Within DFT-PBE, a neutral zinc-on-cadmium antisite defect in CdHgZn2S4 [P3m1, no. 156] (32-atom cell, from the pure elements) is found to have a formation energy E_f of -0.3 eV.
Within DFT-PBEsol, a (1 0 0) slab of IrCuAl4 [I422, no. 97] (9.0 Å film) is found to have an electronic density of states near the Fermi level (within about 0.2 eV) of 0.409 states/eV per atom.
A (110) surface slab of Cd2As2O7 (about 11 Å thick, with Se for the outermost O) was studied in PBEsol+D3(BJ), where its E_vac − E_VBM equals 6.2 eV.
A (11-20) slab of GaAlAs2 [P3m1, no. 156] (10.0 Å film) was studied in DFT-r2SCAN (remark: doubtful: it includes the strain energy of another functional's geometry), where its surface energy γ equals 0.7 J/m2.
Al5InAs5P [Cm, no. 8] was studied in GFN1-xTB (tight binding), where its average volume per atom equals 22 Å^3/atom.
A sheet of rhombohedral graphite (C) [R-3m] (2 layers) was studied in rVV10, where its cleavage energy Ecl equals 0.5 J/m2.
HfNiGeSi [P21/m] was studied in DFT-PBE, where its electronic density of states near the Fermi level (within about 0.2 eV) equals 0.465 states/eV per atom.
Within DFT-PBEsol, an iron-for-titanium substitution in rhombohedral BaTiO3 [R3m, no. 160] (under -3% of biaxial strain in the (0001) plane, 1 in 7) is found to have a calculated HOMO-LUMO gap of 0.000 eV.
Within DFT-PBE, a neutral vacant cadmium site in Cd2SnSe3 [P-3m1, no. 164] (24-atom cell) is found to have an average nearest-neighbor outward relaxation at the defect site of 0.125 Å and a maximum displacement of a host atom from its unrelaxed position of 0.175 Å.
Within DFT-PBEsol, a magnesium-for-gallium substitution (site 1 of 2) in InGa2Al2As5 [Cm, no. 8] (1 in 6) (remark: doubtful) is found to have a substitution energy E_sub of 0.2 eV.
A (0 0 1) slab of BiPO4 [Cmcm, no. 63] (14.4 Å film) was studied in HSE06@PBE, where its calculated bandgap equals 5.3 eV. As measured, bulk BiPO4 (phase not stated) has an optical gap of 4.2 eV (Tauc-type extrapolation, hydrothermal powder, UV-Vis diffuse reflectance).
A (0 1 0) slab of Li2MnO2F [Cc, no. 9] (4.4 Å film) was studied in MS2, where its magnetic moment equals 0.7 μB/atom.